Formula & System & Theory & Remark & Result \\
\hline
hydroxylated monoclinic HfO2(001), with 7.6 bridging OH per nm², then modified (OH replaced by F: 0.9 per nm²) & recoil ejection of HfF from the surface, kick along the outward normal to the group HfF as a whole with ligands that it shared with its neighbours, which has 5 Hf-O and 1 F-Hf bonds to the surface and whose Hf lies 1.75 Å below the highest atom, 1.06 nm² cell at 0 K & PBEsol on r2SCAN geometries & not checked against measurements & energy to remove a neutral HfF fragment to infinity without any relaxation 20.38 eV \\
(111)-oriented Si slab with one Si-H bond per top atom, to which 0.9 HF per nm² is then added & recoil ejection of H from the surface, kick along the outward normal to the H atom, which has 1 H-Si bond to the surface and lies 0.69 Å below the highest atom, 1.15 nm² cell at 0 K & r2SCAN & this method missed its lab check on differences between elements' cohesive energies & unrelaxed binding energy of H (cost of removal as a neutral atom, all atoms fixed) 3.46 eV \\
O/TiN(100) at a coverage of 8.4 atoms/nm² on the initially bare surface & recoil ejection of O from the surface, kick along the outward normal to the O atom, which has 2 O-Ti bonds to the surface and is outermost, 0.71 nm² cell at 0 K & PBEsol on r2SCAN geometries & not checked against measurements & unrelaxed binding energy of O (cost of removal as a neutral atom, all atoms fixed) 9.04 eV \\